crystal & symmetry & system & functional & remark & result \\
\hline
cubic InAl$_{3}$P$_{4}$ & P$\bar{4}$3m & Fe-on-In substitution, ordered phase of the alloy & DFT-HSE06 & this method missed its lab check & highest stable charge q 0.00 e; lower end of the stable charge-state range -1 e \\
As$_{2}$Se$_{3}$ in the amorphous state & - & reaction As-Se + NH3 → As-NH2 + H-Se of one molecule with one As-Se bond, for one 2.46 Å As–Se bond chosen for its low-energy transition state, attacked As coordinated by 3 Se, leaving Se by 2 As, As–Se–As angle 91° & PBE0-D3(BJ) on r²SCAN+rVV10 geometries & the same calculation in r2SCAN+rVV10 missed its lab check on reaction energies; a learned potential made the glass & energy of the product minus that of the free molecule plus the empty glass 0.30 eV \\
α-quartz GeO2 & P3121 & F on O's site, net spin 1 μB at charge 0 and 0 μB at charge -1, in a metastable form at charge 0 & DFT-HSE06 & one charge is never the lowest (negative U); it has rearranged away from the named sites; the carrier moves to other atoms on the way, and a lower barrier may exist; one vibration describes it poorly; such barriers missed their lab check, and real ones can be far lower & hole capture barrier E$_{b}$ (classical, CCD, initial charge state q = -1) 0.89 eV; Marcus barrier height for hole trapping at the defect with charge -1 0.26 eV \\
GaN & - & As-on-N substitution neighboring a Ge-on-Ga substitution, charge +1, atom: As with 1 Ge at 2.24 Å and 3 Ga at 2.27 to 2.28 Å, part of the defect & DFT-r2SCAN & - & ground-state partial charge on arsenic from Bader analysis -0.83 e \\
rutile SnO2 & P42/mnm & C on O's site, charge +3, spin 1/2, about C1 symmetry, nucleus: O with 1 C at 1.37 Å and 2 Sn at 2.12 to 2.17 Å, 1.37 Å from the atom with the most spin & DFT-HSE06 & this charge is never the stable one; a lower, rearranged state exists & Fermi contact hyperfine coupling a$_{iso}$ of ¹⁷O -20.1 MHz; electron–nuclear dipolar coupling constant T for ¹⁷O (A∥ = A$_{iso}$ + 2T) -28.1 MHz; electric quadrupole interaction constant eQV_zz/h of O-17 -6.94 MHz; electric field gradient asymmetry parameter 0.59; spin density integrated over the atom's Voronoi cell 0.153 electrons; s contribution to the site's PAW-sphere spin magnetisation 0.003 electrons \\
free-standing (10$\bar{1}$0)-cut membrane of corundum-structured Ga$_{2}$O$_{3}$ (R$\bar{3}$c) comprising 6 cationic layers & - & clean slab, indexed to a 5.0 × 5.0 × 13.4 Å bulk cell & one-shot HSE06 on r²SCAN+rVV10 orbitals and geometries & not checked against measurements; it may have no barrier to the lower form; only metastable & surface energy σ (mean of both faces) 1.54 J/m^2; relative energy referenced to the β (C2/m) bulk phase 610.4 meV per cation \\
cubic Ga$_{3}$AlP$_{4}$ & P$\bar{4}$3m & K-on-Ga substitution, ordered phase of the alloy & DFT-HSE06 & - & trap level E$_{t}$ − E$_{v}$ (+/0) 0.26 eV; trap depth E$_{c}$ − E$_{t}$ (+/0) 2.03 eV; trap level E$_{t}$ − E$_{v}$ (0/-) 0.84 eV; trap depth E$_{c}$ − E$_{t}$ (0/-) 1.45 eV; trap level E$_{t}$ − E$_{v}$ (-/2-) 1.17 eV; trap depth E$_{c}$ − E$_{t}$ (-/2-) 1.11 eV \\
aqueous-phase reaction of OH⁻/N(CH$_{3}$)$_{4}$⁺ with the low-k OSG model cluster Si(OH)F$_{2}$–CH$_{3}$ that breaks the Si–C bond & - & extra explicit H2O: 3, etchant: 1 mol/L, preassociated, mechanism: associative & ωB97M-V/SMD//B3LYP-D4 & this method missed its lab check & gas-phase electronic energy term in the Gibbs free energy barrier ΔG‡ at 25 °C 175.0 kJ mol⁻¹; continuum solvation contribution to the Gibbs energy of activation at 25 °C -18.7 kJ mol⁻¹; ZPE part of the Gibbs barrier (25 °C) -17.2 kJ mol⁻¹; thermal enthalpy part of the Gibbs energy barrier at 25 °C 0.6 kJ mol⁻¹; entropic contribution (−TΔS‡) to the Gibbs free energy of activation at 25 °C 0.9 kJ mol⁻¹ \\
unsupported 6-cation-layer (111) slab cleaved from ferroelectric o-HfO$_{2}$ (Pca21) & - & c-polarized, +P face with 1 extra OH⁻ and −P face with 1 extra H⁺, doped 2 Gd for Hf with 1 O vacancy per 45 Å² cell, dopants at the +P surface & r²SCAN+rVV10 & not checked against measurements; includes a lasting rearrangement of the host & layer-resolved mean bond-vector change on doping, cation layer 1 from the positive polar surface 0.53 angstrom; layer-resolved mean bond-vector change on doping, cation layer 2 from the positive polar surface 0.11 angstrom; layer-resolved mean bond-vector change on doping, cation layer 3 from the positive polar surface 0.03 angstrom; layer-resolved mean bond-vector change on doping, cation layer 4 from the positive polar surface 0.01 angstrom; layer-resolved mean bond-vector change on doping, cation layer 5 from the positive polar surface 0.00 angstrom; layer-resolved mean bond-vector change on doping, cation layer 6 from the positive polar surface 0.00 angstrom \\
substitutional palladium on an titanium site in a-Ti$_{47}$N$_{33}$O$_{20}$ & - & site average & RPBE on r²SCAN geometries & not checked against measurements; a learned potential made the glass & substitution energy relative to bulk Pd and bulk Ti 3.13 eV \\
PH$_{2}$* → PH* + H* on the Si-terminated Mo$_{5}$Si$_{3}$(110) surface & - & - & r²SCAN+rVV10//rev-vdW-DF2 & the same calculation in rev-vdW-DF2 missed its lab check; the barrier may be too low, as DFT didn't follow the whole path & reaction barrier measured from the adsorbed reactant 1.09 eV \\
perovskite BaZrO3 with 1 In for Zr and 1 F for O in 8 formula units & - & lowest arrangement found, stress-free, space group Pm, pseudocubic axes a ≤ b ≤ c & DFT-PBEsol & not checked against measurements; its symmetry isn't settled & cell parameter a 4.166 angstrom; lattice parameter b 4.192 angstrom; c-axis length 4.193 angstrom; unit-cell volume per formula unit (V/Z) 73.22 Å^3; mean interoctahedral B–X–B bond angle 170.6 degrees \\
low-density a-InGaZnO$_{4}$ model with ρ = 4.75 g·cm⁻³ & - & O atom (bonded to 1 In and 2 Ga; 3.68 Å from the defect) at an O vacancy holding one H (charge -1; as H on metal; the missing O was bonded to 3 In; nearest metals In at 1.7 Å, In at 1.7 Å, In at 2.2 Å, Zn at 3.1 Å and Zn at 3.3 Å) & HSE06 on r²SCAN geometries & such values missed their lab check; a learned potential made the glass; it may ionize in a larger cell; metals trap two of the electrons, and in HSE06 such forms are almost never as stable as charge +1 & nuclear quadrupole coupling constant C_Q of ¹⁷O 5.56 MHz \\
aqueous cleavage of the Ge-Si bond of GeH2-Si on an edge of a ten-atom cage cut from silicon and capped with H, as on a (100) face, with Si elsewhere (a cluster model of SiGe) by F⁻ & - & 3 added explicit waters, c(etchant) = 1 mol/L, direct no-adduct path instead of the lowest path located & ωB97M-V/C-PCM//B3LYP-D4 & this method missed its lab check; rough, as a constrained structure stands in for a saddle; ωB97M-V's barriers for Ge and SiGe are far above those from measured etch rates & free energy of activation ΔG$_{act}$ (25 °C, max. rise from reactants or any prior minimum) 157.0 kJ mol⁻¹ \\
Si$_{3}$H$_{8}$* → SiH$_{3}$SiH$_{2}$* + SiH$_{3}$* on Si-terminated NiSi$_{2}$(111) with 5.2 CH$_{2}$CHCH$_{2}$ nm⁻² preadsorbed & - & simulation cell of 1.15 nm² in the surface plane & optB88-vdW//rev-vdW-DF2 & not checked against measurements; the surface itself rearranges; the layer rearranges into a higher form than its reference, and a lower one may exist; the layer has a lower arrangement that the search missed; the search may have missed a lower arrangement of the layer & ΔE$_{rxn}$ (species adsorbed separately) 0.49 eV \\
rearranged form of amorphous HfO2 with F, then modified (added HF: 3.3 per nm²) & - & recoil ejection of OH from the surface, kick along the outward normal to the group OH as a whole, which has 3 O-Hf bonds to the surface and whose O lies 3.07 Å below the highest atom, 1.19 nm² cell at 0 K, one trajectory after a recoil of 8.114 eV & r²SCAN molecular dynamics & a learned potential made the glass & normal translational energy of OH at t = 77.11 fs 0.51 eV; normal translational energy of OH at t = 98.53 fs 0.42 eV \\
clean AlN(10-10) & - & reaction NH3(g) → NH2* + H* (dissociative adsorption; NH2 goes to the Al atom and H to the N atom) at two top atoms that face each other across a trough (bare Al and bare N), 1.23 nm² cell & ωB97M-V//r²SCAN+rVV10 & not checked against measurements & adsorption energy of the reactant before it reacts (negative values mean binding) -1.89 eV; ΔE$_{rxn}$ from the separated reactants to the product -2.06 eV \\
the aqueous cleavage of the Si-N bond of SiF3-NHSiF3 (a cluster model of silicon nitride) by HF2⁻ & - & 3 further explicit waters, etchant at 1 mol/L, associative path & LC-ωPBE-D3(BJ)/SMD//B3LYP-D4 & this method missed its lab check; the change with temperature is unreliable; ωB97M-V's Si-N barriers are far below those from measured etch rates & base-10 logarithm of the per-bond Eyring rate in s⁻¹ at 80 °C and an etchant concentration of 1 mol L⁻¹ 7.1 \\
GaP & - & Pt-on-Ga substitution, charge -2, spin 1/2, about Cs symmetry, nucleus: P with 1 Pt at 2.32 Å and 3 Ga at 2.33 to 2.34 Å, 2.32 Å from the atom with the most spin & DD-PBE0 on HSE06 geometries & the isotropic part lacks core polarization & ³¹P isotropic hyperfine interaction a$_{iso}$ 396 MHz; axial hyperfine parameter b of phosphorus-31 (with A∥ = a + 2b) 54.9 MHz \\
bare (111)-oriented nickel surface & - & ordered monolayer of the amine C6H7N (R-NH2 → RNH2*, R = phenyl), 3.21 molecules/nm², 1 per cell & BEEF-vdW on rev-vdW-DF2 geometries & not checked against measurements & reaction energy per molecule relative to the uncoated surface and gas-phase molecules (negative = favorable) -0.73 eV; work function of the bare surface 5.28 eV \\
the reaction Mo(CH2CHCH2)Cp(CO)2* → MoCp(CO)2* + CH2CHCH2* on Mo(321) precovered with 6.6 CO per nm² & - & 1.67 nm² cell & harmonic transition-state theory on RPBE//rev-vdW-DF2 & the barrier may be far too high, as the path may not begin at the reactant's lowest pose; any barrier to entering the layer is left out; the saddle is mainly another motion than the bond's breaking; may be too fast, as any rise to the separated fragments isn't counted & log10 of the reactive uptake coefficient at 300 °C, excluding site blocking by the layer -7.4 \\
pristine GaAs (110) facet & - & surface Ga atom (bonded to 3 As, and to O of the adsorbate; 0.5 Å below the adsorbate-free surface's top heavy atom; one of 2 alike) beside intact adsorbed O2, 0.74 nm⁻² coverage & r²SCAN on r²SCAN+rVV10 geometries & a bond of the surface opens & Bader effective charge of gallium in the ground state 0.83 e; Bader charge of Ga with the core hole (hole charge included) 0.79 e; spread of the Ga 2p3/2 initial-state shifts across like atoms (highest minus lowest) 0.07 eV \\
reaction NiCp(NO)* → Ni(cyclo[CCHCHCHCH])(NO)* + H* on Ni/Si-terminated NiSi(111) precovered with 5.2 CH3 per nm² & - & simulation cell of 1.16 nm² in the surface plane & rev-vdW-DF2 & this method missed its lab check on clean surfaces' barriers; the layer rearranges into a higher form than its reference, and a lower one may exist; an adsorbed state may be short-lived; the barrier may be too high, as the path starts above the reactants' lowest state & reaction barrier measured from the adsorbed reactant 1.85 eV \\
a single Nb adatom at a B step (with a triangular microfacet) of Rh(111) & - & - & transition-state theory on PBEsol & the same calculation in r2SCAN+rVV10 missed its lab check on barriers; the adatom is metastable, as it's lower once it enters or rearranges the surface; the prefactor is assumed, and may be tenfold off; only a scale, as the barrier is under 3 kT & per-path rate constant for interlayer exchange down the step at 25 °C 9.5e+11 s⁻¹; per-path rate constant for interlayer exchange down the step at 100 °C 1.2e+12 s⁻¹; per-path rate constant for interlayer exchange down the step at 250 °C 1.5e+12 s⁻¹; per-path rate constant for interlayer exchange down the step at 400 °C 1.7e+12 s⁻¹ \\
amorphous InZnO_x (In/Zn = 5/1) & - & In atom (bonded to 5 O and 1 H; to 6 O without the defect; 2.32 Å from the defect) at an O vacancy holding two H (charge 0; as two H on metals; the missing O was bonded to 3 In; nearest metals In at 2.0 Å, In at 2.3 Å, In at 2.5 Å, Zn at 2.9 Å and In at 3.4 Å) & LAK on r²SCAN geometries & such values missed their lab check, which had only other elements; a learned potential made the glass & C_Q(¹¹⁵In) -297 MHz \\
the gas-phase protolysis RhCl3 + (CH3)3CNH2 → Rh((CH3)3CNH)Cl2 + HCl & - & - & ωB97X-D3(BJ) & a ground state's spin is unsure & Δ$_{r}$S(298 K, 1 bar) -7.1 J/(mol K); ΔZPE of reaction -13.3 kJ mol⁻¹ \\
tetragonal MgZnSe$_{2}$ & P$\bar{4}$m2 & interstitial B atom, ordered phase of the alloy & DFT-HSE06 & a lower state may be missing; a charge may not be stable; the host's gap may be too narrow; this method missed its lab check & trap level E$_{t}$ − E$_{v}$ (+/0) 2.33 eV; trap depth E$_{c}$ − E$_{t}$ (+/0) 0.61 eV; trap level E$_{t}$ − E$_{v}$ (0/-) 2.43 eV; trap depth E$_{c}$ − E$_{t}$ (0/-) 0.52 eV \\
monoclinic ZrO$_{2}$ & P2$_{1}$/c & C-on-O substitution neighboring a Si-on-Zr substitution, charge -2, at a 4-fold site of O, C1 symmetry, local vibrational mode: the 2nd highest of 2 & PBEsol at r²SCAN's lattice & its lab check passed, but had no case like this; the structure may be metastable in r2SCAN; may lie within the host's longitudinal optical band & harm. freq. 820 cm^-1 \\
bare (111)-oriented copper surface & - & C atom (bonded to 3 H and N; one of 3 alike) of intact adsorbed AlH3(NMe3), 1.14 nm⁻² coverage & r²SCAN ΔSCF on r²SCAN+rVV10 geometries & its lab check passed, but had no case like this; at best metastable, as a reacted form is lower; the hole is probably overscreened in this small cell; a charge-transfer final state, so the main line may lie higher & C 1s BE (vs. E$_{F}$, one-point calibration to experiment) 287.24 eV \\
tetragonal SrTiO$_{3}$ & - & Cd-on-Ti substitution, charge -1, spin 1/2, about C1 symmetry, nucleus: O with 2 Ti at 1.89 to 2.06 Å and 2 Sr at 2.72 to 2.74 Å, 2.69 Å from the atom with the most spin & PBEsol on HSE06 geometries & this charge is never the stable one; some of the distortion may be the host's own & Fermi contact hyperfine coupling a$_{iso}$ of ¹⁷O -6.68 MHz; electron–nuclear dipolar coupling constant T for ¹⁷O (A∥ = A$_{iso}$ + 2T) -10.7 MHz; spin density integrated over the atom's Voronoi cell 0.070 electrons \\
amorphous GaZnO_x (Ga/Zn = 1/5) & - & Zn atom (bonded to 4 O; 3.70 Å from the defect) at interstitial H (charge -1; as H on metal; nearest metals Zn at 1.6 Å, Zn at 1.7 Å, Ga at 3.3 Å, Zn at 3.4 Å and Zn at 3.5 Å) & DFT-r2SCAN & such values missed their lab check; a learned potential made the glass; usually not the lowest form at this charge; includes a lasting rearrangement of the glass & nuclear quadrupole coupling constant C_Q of ⁶⁷Zn -11.3 MHz; quadrupolar asymmetry parameter η$_{Q}$ 0.42 \\
C-site vacancy in the interface region of Al$_{2}$O$_{3}$ on a 4H-SiC(0001) substrate & - & 1.4 Å into the 4H-SiC from interface 1, the Si face, (0001), of 4H-SiC against Al2O3, at a site bonded to 4 Si, Fermi level at the VBM of 4H-SiC, against graphite & DFT-HSE06 & one site in one model; not checked against measurements & formation energy of the 0 charge state 4.45 eV; formation energy of the -1 charge state 7.58 eV; formation energy of the -2 charge state 10.30 eV \\